DFT results

In5P3As2 (R-3m), (11-20) surface, 3.9 Å film by DFT (LDA) (remark: doubtful: it includes the strain energy of another functional's geometry) => surface energy 0.65 J/m²
Al2 Nb1 Ni1 (I-4m2), (100)-oriented surface, slab thickness = 3.8 Å by DFT-PBEsol => surface energy 1.90 J/m²
Ga4 Sr3 (Immm), (010)-oriented surface, slab thickness = 9.4 Å by DFT-PBEsol => surface energy 0.79 J/m²
Ga1 Ge2 V5 (I4/mcm), (101)-oriented surface, slab thickness = 10.6 Å by PET-MAD-S 1.6 (machine-learned potential) => surface energy 2.25 J/m²
Ti2Ta2Ru3Cu (R3m), (11-20) surface, 8.7 Å film by DFT-PBEsol => surface energy 2.33 J/m²
Ag1 W5 (Cmmm), (010)-oriented surface, slab thickness = 13.9 Å by WC (remark: doubtful: it includes the strain energy of another functional's geometry) => surface energy 4.48 J/m²
Cu1 Rh3 (P-6m2), (11-20)-oriented surface, slab thickness = 5.3 Å by r2SCAN+SOC (remark: doubtful: it includes the strain energy of another functional's geometry) => surface energy 2.45 J/m²
As2 Ga2 In1 Sb1 (Cm), (010)-oriented surface, slab thickness = 6.3 Å by DFT-r2SCAN => surface energy 0.62 J/m²
IrCo8 (I4/mmm), (001) surface, 3.5 Å film by DFT-r2SCAN => surface energy 2.41 J/m²
CaNiGa2 (Cmcm), (001) surface, 17.2 Å film by DFT (LDA) (remark: doubtful: it includes the strain energy of another functional's geometry) => surface energy 1.37 J/m²
Cl4 K2 O2 Os1 (I4/mmm), (101)-oriented surface, slab thickness = 21.7 Å by DFT-PBEsol => surface energy 0.05 J/m²
Ca1 Ru4 Sn6 (I-42m), (001)-oriented surface, slab thickness = 9.8 Å by DFT-HSE06 (remark: doubtful: it includes the strain energy of another functional's geometry) => surface energy 1.52 J/m²
UWC2 (Pnma), (001) surface, 11.0 Å film by MACE-MPA-0 (machine-learned potential) => surface energy 2.89 J/m²
WCo2Ni (I4/mmm), (100) surface, 5.4 Å film by DFT-r2SCAN => surface energy 3.44 J/m²
ZnGeN2 (I-42d), (110) surface, 8.0 Å film by DFT-PBEsol => surface energy 1.88 J/m²
half-Heusler lithium zinc arsenide, (110)-oriented surface, slab thickness = 16.6 Å by rev-vdW-DF2 (remark: doubtful: it includes the strain energy of another functional's geometry) => surface energy 0.65 J/m²
Co1 Hf1 Si1 (Pnma), (001)-oriented surface, slab thickness = 14.0 Å by BEEF-vdW (remark: doubtful: it includes the strain energy of another functional's geometry) => surface energy 2.78 J/m²
BaCuSn (P4/nmm), (100) surface, 11.7 Å film by BEEF-vdW (remark: doubtful: it includes the strain energy of another functional's geometry) => surface energy 0.56 J/m²
Ti3RhPt2 (P4/mmm), (110) surface, 8.0 Å film by DFT-PBEsol => surface energy 2.37 J/m²
Co3 Fe1 (R-3m), (11-20)-oriented surface, slab thickness = 6.2 Å by DFT-HSE06 (remark: doubtful: it includes the strain energy of another functional's geometry) => surface energy 2.19 J/m²
Ag1 Co2 Sn4 (R-3m), (0001)-oriented surface, slab thickness = 9.0 Å by HISS (remark: doubtful: it includes the strain energy of another functional's geometry) => surface energy 1.12 J/m²
Al4 Co1 Cu5 (C2/m), (010)-oriented surface, slab thickness = 7.9 Å by PET-OMat-S (machine-learned potential) => surface energy 1.35 J/m²
C1 N1 Nb2 (P63/mmc), (11-20)-oriented surface, slab thickness = 6.2 Å by DFT-PBEsol => surface energy 2.59 J/m²
Al3 As2 Sb1 (P63mc), (10-10)-oriented surface, slab thickness = 3.6 Å by DFT-r2SCAN => surface energy 0.54 J/m²